DFT results

BaNi2P2 (No. 139) / r2SCAN+rVV10 / volumetric mass density 5.81 g/cc / energy relative to competing phases -4 meV atom⁻¹ / cohesive energy (E_coh) 4.72 eV per atom / Fermi-level density of states 0.66 per eV per atom
Cd2ISb (No. 166) / r2SCAN+rVV10 / volumetric mass density 6.67 g/cc / energy relative to competing phases 102 meV atom⁻¹ / cohesive energy (E_coh) 1.94 eV per atom / Fermi-level density of states 0.25 per eV per atom
HgPSbTh (No. 156) / HSE06 hybrid DFT (remark: without LO-TO splitting) / maximum zone-center phonon frequency (no LO-TO splitting) 280 cm⁻¹
Cu8P (I4/mmm) / r2SCAN meta-GGA / magnetic moment 0.00 μ_B/atom
sodium disilicate (No. 37) / r2SCAN+rVV10 / lowest zone-center optical phonon frequency 90 cm⁻¹ / ω_max(Γ) with LO–TO splitting 1247 cm⁻¹
CrIS (No. 131), double counting: following, kelvin: 600 / PBEsol+DMFT at 600 K / magnetic-ion character at the poorer band edge in DMFT, set to 0 if gapless or if a wide band determines the gap 41 %
rubidium carbonate (No. 14) / r2SCAN+rVV10 / calculated smallest direct gap 4.30 eV
C4Lu2MoTa (No. 166) / r2SCAN meta-GGA / volumetric mass density 11.54 g/cc / energy relative to competing phases 44 meV atom⁻¹ / cohesive energy (E_coh) 7.14 eV per atom / Fermi-level density of states 0.35 per eV per atom